Simulation summary

compound  space group  method  V/N [Å³/atom]
MnNiP  Pnma  PET-OMat-S (machine-learned potential)  11.3